[r²SCAN] ZrBaSiO5 in C2/c: abs(C_Q) for Zr = 85.6 MHz, highest ν_NQR(Zr) = 24.3 MHz, V_zz at the Si nucleus = -0.65 ×10²¹ V/m², EFG asymmetry parameter η at the Si site = 0.20
[r²SCAN+U] Pb2ZnFeO6 in R3: C15 = 0.3 GPa